DFT results

compound & space group & system & theory & remark & formation energy E_f [eV] \\
\hline
Nb2Mo4IrAl & Pm, monoclinic & V(Al)×, 32-atom cell, μ_i = μ_i(pure element) & HSE06 & doubtful: it includes the strain energy of another functional's geometry & 4.22 \\
ordered Sn0.25Ge0.5625Si0.1875 & P1, triclinic & V(Si)× (next to 3 Ge and 1 Sn), 32-atom cell, μ_i = μ_i(pure element) & r²SCAN+D3(BJ) & doubtful: it includes the strain energy of another functional's geometry & 1.52 \\
CuMn2InSe4 & I-42m, tetragonal & Cu(Se)×, 32-atom cell, μ_i = μ_i(pure element) & r2SCAN & doubtful: it includes the strain energy of another functional's geometry & 3.21 \\
Y3Zn2Al3 & Cmcm, orthorhombic & V(Y)× (next to 5 Al, 6 Y and 4 Zn), 48-atom cell, μ_i = μ_i(pure element) & r²SCAN+D3(BJ)-ATM & - & 2.82 \\
InGa6P3Sb4 & Cm, monoclinic & In(P)× (site 2 of 3), 42-atom cell, μ_i = μ_i(pure element) & optPBE-vdW & doubtful: it includes the strain energy of another functional's geometry & 1.84 \\
Ti2W3C2N3 & P3m1, trigonal & V(W)× (site 2 of 3), 40-atom cell, μ_i = μ_i(pure element) & MACE-MPA-0 (machine-learned potential) & - & 2.49 \\
Mg2Pb3S5 & C2/m, monoclinic & V(Pb)× (site 2 of 2), 40-atom cell, μ_i = μ_i(pure element) & HSE06 & doubtful: it includes the strain energy of another functional's geometry & 2.45 \\
TaNbCN & P3m1, trigonal & V(Ta)× (next to 3 C and 3 N), 48-atom cell, μ_i = μ_i(pure element) & r2SCAN & - & 3.42 \\
Ca3LaSn12 & P4/mmm, tetragonal & N(i)×, 32-atom cell, μ_i = μ_i(pure element) & r²SCAN+rVV10 & doubtful: it includes the strain energy of another functional's geometry & 0.74 \\
LaZr2NbO8 & C2 & neutral O vacancy (3-fold site), 24-atom cell, from the pure elements & MACE-MPA-0+D3(BJ) (machine-learned potential) & - & 4.91 \\
TaWC & P-3m1 & neutral Ta vacancy (site 1 of 2), 48-atom cell, from the pure elements & r²SCAN+SOC & doubtful: it includes the strain energy of another functional's geometry & 4.51 \\
Pd3Au4 & Immm, orthorhombic & Pd(Au)× (next to 4 Au and 8 Pd), 35-atom supercell, Au-rich conditions & r²SCAN+SOC & doubtful: it includes the strain energy of another functional's geometry & 0.53 \\
FeNi3B2 & C2 & neutral Ni vacancy (next to 4 B, 4 Fe and 7 Ni), 36-atom cell, from the pure elements & r2SCAN & doubtful: it includes the strain energy of another functional's geometry & 1.51 \\
InGa5P6 & P2, monoclinic & In(Ga)× (site 1 of 3), 24-atom cell, μ_i = μ_i(pure element) & SevenNet-l3i5 (machine-learned potential) & - & 0.51 \\
PtGeS2Se & C2/m, monoclinic & V(S)× (2-fold site), 30-atom cell, μ_i = μ_i(pure element) & r²SCAN+rVV10 & - & 2.29 \\
Sc6PtTe2 & P31m, trigonal & Pt(Sc)× (11-fold site), 27-atom cell, μ_i = μ_i(pure element) & r2SCAN & - & -0.21 \\
InAl5P2Sb4 & P1, triclinic & O(i)×, 36-atom cell, μ_i = μ_i(pure element) & r²SCAN+D3(BJ)-ATM & doubtful: it includes the strain energy of another functional's geometry & -2.91 \\
ZnN6 & C2, monoclinic & V(N)× (site 6 of 8), 42-atom supercell, Zn-rich conditions & r²SCAN+D3(BJ)-ATM & doubtful: it includes the strain energy of another functional's geometry & 0.48 \\
Pt2Pd9Ag & P4/mmm & neutral Pt vacancy, 24-atom cell, from the pure elements & SevenNet-l3i5 (machine-learned potential) & - & 1.04 \\
Pd2AuZn3 & P4/mmm, tetragonal & Au(Pd)×, 24-atom cell, μ_i = μ_i(pure element) & LDA & doubtful: it includes the strain energy of another functional's geometry & 0.56 \\
SnGe2Si4 & Imm2, orthorhombic & Si(Ge)× (next to 2 Ge and 2 Sn), 28-atom cell, μ_i = μ_i(pure element) & LDA & - & 0.08 \\
HfRe3S4Te4 & R3m & neutral Hf interstitial, 24-atom cell, from the pure elements & optB88-vdW & doubtful: it includes the strain energy of another functional's geometry & 0.41 \\
In3Ga2P4As & Cm & neutral In-on-Ga antisite (site 1 of 2), 30-atom cell, from the pure elements & PBEsol & - & 0.33 \\
K4BeAs2 & R-3m, rhombohedral & Be(As)×, 49-atom cell, μ_i = μ_i(pure element) & PBEsol & - & 4.56 \\